HSE06 run on RaHfO3 [Pm-3m] finished: net magnetization = 0.00 Bohr magnetons per atom